Simulation summary

Ta2O5(100) deposited on BaSiN2(010) / r2SCAN+rVV10 / work of separation W_sep: 0.638 J m-2 / shortest interfacial contact distance: 2.97 Å / interface dipole potential step ΔV: 2.26 eV
P63/mmc La(0001) on Fm-3m Au(111), fit 2 / r2SCAN+rVV10 / work of separation W_sep: 3.09 J m-2 / shortest interfacial contact distance: 2.90 Å / work function of the film minus that of the substrate: -1.89 eV
In0.3125Ga0.6875As0.625P0.375/AlAs on a (001) GaAs substrate / HSE06 + spin-orbit coupling / E_c(second layer) - E_c(first layer): 0.187 eV / E_v(first layer) - E_v(second layer): 0.472 eV / calculated band gap of the first layer: 1.31 eV / calculated band gap of the second layer: 1.97 eV
Ba2PdF6(100) on top of LaOF(001) / r2SCAN+rVV10 with HSE06 band edges / E_v(film) - E_v(substrate): -1.43 eV / E_c(film) - E_c(substrate): -3.80 eV
MgAg(111) deposited on Y2SiO5(11-1), coincidence cell 2 / r2SCAN+rVV10 (remark: this method failed a lab check: work of separation) / work of separation W_sep: 1.32 J m-2
Ti5Te4(100) deposited on CaCO3(10-11) / r2SCAN+rVV10 / shortest interfacial contact distance: 2.12 Å / interface dipole potential step ΔV: 1.10 eV
SrAg5(0001) deposited on MgPSe3(0001) / r2SCAN+rVV10 / shortest interfacial contact distance: 2.59 Å / interface dipole potential step ΔV: -0.636 eV
Pm-3m Sc3InN(111) on Pnma Zr3N4(100) / r2SCAN+rVV10 / shortest interfacial contact distance: 2.11 Å / interface dipole potential step ΔV: 0.359 eV
orthorhombic K2HfO3 [Pnma] / GGA-PBEsol / volume: 17 Å³ per atom
Pm-3n Mo3Ge(100) on Pm-3m Sr3SnO(110), fit 3 / r2SCAN+rVV10 / work of separation W_sep: 1.45 J m-2 / shortest interfacial contact distance: 2.92 Å / work function of the film minus that of the substrate: 2.27 eV
film of MgPd(111) on SrUO4(01-12) / r2SCAN+rVV10 with HSE06 band edges (remark: this method failed a lab check: a barrier's change between two metals on one substrate) / n-type SBH: 0.478 eV / p-type SBH: 2.88 eV
Sc2Se3(001) on top of Ca3AsN(100) / r2SCAN+rVV10 with HSE06 band edges / E_v(film) - E_v(substrate): -0.934 eV / E_c(film) - E_c(substrate): -1.32 eV
Cu(111) on top of anatase-structured TiO2(101) / r2SCAN+rVV10 (remark: this method failed a lab check: a work of adhesion's change between two substrates) / work of separation W_sep: 0.730 J m-2 / adhesion work (no more than twice the surface energy of the metal): 0.727 J m-2 / equilibrium wetting angle θ_eq: 127 °
film of Rh(100) on InAs(100) / r2SCAN+rVV10 with HSE06 band edges (remark: this method failed a lab check: a barrier's change between two metals on one substrate) / n-type SBH: 0.0607 eV / p-type SBH: 0.230 eV
La2O2Te(103) on top of NaLuS2(10-14), coincidence cell 2 / r2SCAN+rVV10 with HSE06 band edges / E_v(film) - E_v(substrate): 1.11 eV / E_c(film) - E_c(substrate): 0.484 eV
CuInS2(101) deposited on BaO(100) / r2SCAN+rVV10 / work of separation W_sep: 0.553 J m-2 / shortest interfacial contact distance: 2.03 Å / interface dipole potential step ΔV: 1.69 eV